## LaY₄Ag (101) surface (P4/mmm), d_slab = 10.4 Å
rev-vdW-DF2 results
remark: doubtful: it includes the strain energy of another functional's geometry
surface energy per unit area: 1.16 J/m2

## InAl2NP2 (Imm2), (100) surface, 9.4 Å film
SG4 results
E_vac − E_VBM: 5.36 eV

## Na3Ba3AsSb2, (10-10) film, about 7 Å thick (on the ordered crystal's own axes), with Ca for the outermost Ba
HSE12 results
theoretical E_gap: 0.73 eV

## TiAg₂ (10-11) surface (P6/mmm), d_slab = 6.7 Å
PBEsol results
average DOS within approximately ±0.2 eV of the Fermi level: 0.955 states/eV per atom

## Nb₆Ta₄MoTi (Imm2)
MACE-MPA-0 (machine-learned potential) results
V/N: 17.8 Å3/atom

## Ta₅Ni₄P₄ (P-1), neutral phosphorus vacancy defect (Vac_P), 26-atom supercell, referenced to the pure elements
r²SCAN results
formation energy: 3.88 eV

## TiRh8 (I4/mmm)
PET-OMat-S (machine-learned potential) results
bulk modulus: 231 GPa

## Ru₆NiAl₇ (R-3)
TM results
average DOS within approximately ±0.4 eV of the Fermi level: 0.688 states/eV per atom

## V₂MoCr (110) surface (P4/mmm), d_slab = 6.3 Å
PBEsol results
average DOS within approximately ±0.2 eV of the Fermi level: 1.271 states/eV per atom

## Au₈Ag (110) surface (I4/mmm), d_slab = 6.1 Å
r²SCAN+SOC results
remark: doubtful
average DOS within approximately ±0.2 eV of the Fermi level: 0.331 states/eV per atom

## Li8Be4Sn3Ge (P-43m)
HSEsol results
theoretical E_gap: 0.30 eV

## CaScSe₂ (P4/mmm), hafnium on the calcium site (Hf_Ca), 1 of 8 replaced
r²SCAN results
average DOS within approximately ±0.4 eV of the Fermi level: 0.403 states/eV per atom

## ordered SnS₀.₅Se₁.₅ (Cm)
rVV10 results
V/N: 26.2 Å3/atom

## Ni₅Ga₆ (001) surface (Immm), d_slab = 17.8 Å
PBEsol results
electron work function: 4.73 eV

## VCr₂ (001) surface (I4/mmm), d_slab = 8.6 Å
LDA results
average DOS within approximately ±0.2 eV of the Fermi level: 0.740 states/eV per atom
spin polarization P close to the Fermi level: 8.12 %
highest spin magnetic moment among all atomic sites: 1.909 μ_B

## WIr₃ (Pm-3m)
r²SCAN+rVV10 results
average DOS within approximately ±0.4 eV of the Fermi level: 0.729 states/eV per atom

## NaNpCO5 (Pmn21), neutral O vacancy (site 1 of 4), 32-atom cell, from the pure elements
MACE-MPA-0 (machine-learned potential) results
formation energy: 4.74 eV

## Zr2CoPt (Pmc21)
PBEsol results
Debye temperature ΘD from the average sound velocity: 262.5 K

## Zn₂HfO₄ (Imma), neutral zinc vacancy defect (Vac_Zn) (4-fold site), 28-atom supercell, referenced to the pure elements
r²SCAN results
formation energy: 6.10 eV

## Hf2Ti3Rh (R-3m), neutral Ti-on-Hf antisite, 24-atom cell, from the pure elements
optPBE-vdW results
remark: doubtful: it includes the strain energy of another functional's geometry
formation energy: 0.25 eV

## Mg4SnSb (P4/mmm), (101) surface, 3.9 Å film
HSE06 results
electron work function: 2.81 eV

## Pt₂AuTe₃ (P-3m1), selenium on the tellurium site (Se_Te), 1 of 18 replaced
optPBE-vdW results
remark: doubtful: it includes the strain energy of another functional's geometry
ΔE_sub: 0.00 eV

## sodalite-type Ca₄Al₆O₁₃, titanium on the calcium site (Ti_Ca), 1 of 8 replaced
HSE06 results
theoretical width of the largest electronic gap close to EF: 4.333 eV
theoretical E_gap (HOMO-LUMO): 1.244 eV
net spin magnetic moment per cell: 2 μ_B
highest spin magnetic moment among all atomic sites: 1.671 μ_B

## CuBSe₂ (010) surface (Pna2₁), d_slab = 7.3 Å
N12-SX results
theoretical E_gap: 2.50 eV

## ordered Sr₀.₅Ca₀.₅Si₂ (100) surface (I-4m2), d_slab = 4.3 Å
LDA results
theoretical E_gap: 0.00 eV

## CsRbPtC₂ (P3m1)
PBEsol results
average electron effective mass: 0.32 mₑ

## RbBeCl₃ (010) surface (Cmc2₁), d_slab = 20.6 Å
r²SCAN results
E_vac − E_VBM: 7.16 eV

## Ta₂Ru₅Co (P4/mmm)
PBEsol results
enthalpy of formation: -0.19 eV/atom

## Sr₃BiO₆ (R-3), neutral strontium antisite on the bismuth site (Sr_Bi) (site 2 of 2), simulation box of 40 atoms
r²SCAN results
average DOS within approximately ±0.4 eV of the Fermi level: 1.146 states/eV per atom

## Ba₂PdCuAl₆ (R-3m)
optB88-vdW results
average DOS within approximately ±0.4 eV of the Fermi level: 0.305 states/eV per atom

## Rb3K2AgSb2 (R-3m)
HSE03 results
theoretical width of the largest electronic gap close to EF: 1.210 eV
theoretical E_gap (HOMO-LUMO): 1.210 eV

## AuCu3 (Pmmm), (110) surface, 8.6 Å film
HSE06 results
electron work function: 4.76 eV